Simulation summary

Task: estimate the r2SCAN meta-GGA result for Sc₃Se₂S₂ (C2/m).
Answer: minimum distance between any two atoms 2.619 angstrom